Calculated properties

Crystal; Case; Theory; Remark; Energy of mixing from TiPtSe3Te and TiPtS3Te as such sheets [meV/atom]
TiPtSe₂STe; isolated sheet; WC; doubtful: it includes the strain energy of another functional's geometry; -4.222